DFT results

SnSi7C4Ge4 in P3m1 by GFN1-xTB (tight binding) => c33 229.1 GPa, c44 40.29 GPa